Calculated properties

* Hf3Pt2SSe9 (space group P3m1), +1% uniaxial strain along [1-100], other dimensions held: r2SCAN+rVV10 (remark: without LO-TO splitting) top optical phonon 303 cm⁻¹
* Pb4SnTe5 (space group C2/m): DFT-PBEsol (remark: without LO-TO splitting) top optical phonon 110 cm⁻¹
* Ti3W2V (space group P4/mmm): DFT-r2SCAN (remark: not the ground state; doubtful; without LO-TO splitting) top optical phonon 253 cm⁻¹
* TaNbRu4Ni2 (space group I4/mmm): SevenNet-0 (machine-learned potential) (remark: without LO-TO splitting) top optical phonon 242 cm⁻¹